First-principles data

According to PBEsol ΔSCF on r2SCAN geometries, In on Hf's site in monoclinic HfO2 (P21/c) (charge -1, atom: Hf with 7 O at 1.99 to 2.27 Å, 3.9 Å from the defect) (remark: such values missed their lab check, which had only other elements; the frozen core may make Hf's shifts 10 to 20% too large) has a Hf 4f core-level binding energy shift from the defect-free crystal of -0.29 eV.